- NaBiS2 in R-3m: PET-OMat-S (machine-learned potential) volume 24.4 Å³ per atom